According to PBEsol at r²SCAN's lattice, Be on Ga's site next to Ga on Sb's site in zinc-blende GaSb in F-43m (charge -1, C3v symmetry) has a mean distance from Be to 3 Sb neighbours (for the defect's Be, 64-site cell, one k-point) of 2.421 Å.